Calculated properties

DFT-HSE06 gives MoNi2 (space group I4/mmm) an average DOS within approximately ±0.2 eV of the Fermi level of 0.595 states/eV per atom and an average electron speed at the Fermi level of 5.676 10⁵ m/s.
DFT (LDA) gives the (11-20) face of titanium tantalum gallium carbide (Ti3TaGa2C2) (space group #156) (7.6 Å thick film) an average DOS within approximately ±0.2 eV of the Fermi level of 0.659 states/eV per atom.
MS0 gives the Ca-Cu-Al compound CaCuAl (space group #139) an average DOS within approximately ±0.2 eV of the Fermi level of 0.324 states/eV per atom.
DFT (LDA) gives the (110) face of Nb-Mo compound Nb4Mo (space group #87) (20.6 Å thick film) an average DOS within approximately ±0.2 eV of the Fermi level of 1.113 states/eV per atom.
r2SCAN+D3(BJ)-ATM predicts that the (100) face of Hf-Pd-Cu compound Hf2PdCu2 (space group #127) (13.6 Å thick film) has an average DOS within approximately ±0.2 eV of the Fermi level of 0.776 states/eV per atom.
DFT-HSE06 gives the (001) face of Ti-Al compound TiAl12 (space group #204) (11.4 Å thick film) an average DOS within approximately ±0.2 eV of the Fermi level of 0.353 states/eV per atom.
DFT-PBEsol gives the (010) face of scandium platinum aluminum germanide (Sc2Pt4AlGe) (space group #38) (8.8 Å thick film) an average DOS within approximately ±0.2 eV of the Fermi level of 0.426 states/eV per atom.
DFT-HSE06 gives the (001) face of hafnium vanadium germanide (HfVGe) (space group #129) (14.4 Å thick film) an average DOS within approximately ±0.2 eV of the Fermi level of 0.809 states/eV per atom.